DFT results

formula; symmetry; system; method; remark; result
orthorhombic CuGeO3; Pmma; Zn substituting for Cu, 1 in 6; rVV10; not the ground state; substitutional energy -1.7 eV
ZnAl2SeTe3; P1; -; WC; -; "calculated maximum bandgap in the neighbourhood of the Fermi energy 1.533 eV; calculated HOMO-LUMO gap 1.533 eV"
ordered Rb0.2Na0.8I; C2/m; (010)-oriented surface, 4.6-Å-thick slab; HSE03; -; ionisation energy 6.2 eV
Ba3Sr3AgZn2; P31m; Hg substituting for Zn, 1 in 6; r²SCAN; -; substitutional energy -0.9 eV